Calculations on a (11-20) slab of BaZn₂Sb₂ (P-3m1, #164) (6.8 Å film) with HSE06 hybrid DFT yield an electron affinity χ of 2.75 eV.
Calculations on a neutral Pt-on-Hf antisite (site 1 of 2) in Hf3FePt12 (P4/mmm) (32-atom cell) with DFT (PBEsol) yield a density of states N(E) averaged over approximately EF ± 0.4 eV of 0.737 states/eV per atom, a degree of spin polarisation around EF of -16.35 % and a largest local spin magnetic moment μ_spin of 3.456 μB.
With r2SCAN meta-GGA, we obtain for a neutral V_Cd center (site 2 of 2) in ordered Cd₂Sn₂.₅Ge₀.₅O₈ (P-1, #2) (26-atom cell) a total magnetization of the cell of 2 μB and a largest local spin magnetic moment μ_spin of 0.763 μB.
Calculations on Ta2W2SSe7 (Pm) with HSE12s yield a density of states N(E) averaged over approximately EF ± 0.4 eV of 0.361 states/eV per atom.
With GAM, we obtain for a neutral V_Cd center (site 2 of 3) in ordered CdS₀.₂Te₀.₈ (I-4m2, #119) (30-atom cell, from the pure elements) (remark: doubtful: it includes the strain energy of another functional's geometry) a formation energy E_f of 1.93 eV.
Calculations on the (10-10) surface of Mg3RhPt2In3 (P-62m) (6.7 Å film) with HSE12 yield a density of states N(E) averaged over approximately EF ± 0.2 eV of 0.372 states/eV per atom.
With MACE-MPA-0 (machine-learned potential), we obtain for Sc3GaO (Cmcm) a compression modulus of 95 GPa.
With HSE06 hybrid DFT, we obtain for a Cs_K center in a sheet of KOsOCl₄ (1 in 4) (remark: doubtful: this k-mesh is coarse for a metal) an electron work function of 7.12 eV.
Calculations on a slab model of the (100) surface of CaAl₂Se₄ (about 7 Å thick (on the ordered crystal's own axes), with S for the outermost Se) with DFT-LDA yield an ionization potential of 6.42 eV.
Calculations on a Sb_Ta center in Ba₂LaTaO₆ (R-3, #148) (1 in 4) with SevenNet-l3i5 (machine-learned potential) yield a substitution energy of 4.69 eV.
With N12, we obtain for a Nb_Sn center (next to 4 S and 2 Te) in a sheet of ordered SnS₁.₅Te₀.₅ (1 in 12) an electron work function of 5.16 eV.
Calculations on a Ca_Mg center in MgP₂ (P4₃2₁2, #96) (1 in 16) with r2SCAN0 yield a computed width of the largest electronic gap close to EF of 2.815 eV and a computed energy of the lowest unoccupied state relative to the highest occupied state of 2.815 eV.